Computed values

cubic CdCo4MgO8 (#216) by HSE06 hybrid DFT (remark: doubtful: it includes the strain energy of another functional's geometry) -> energy of mixing from CdCo2O4 and MgCo2O4 in the Fd-3m structure 16.33 meV/atom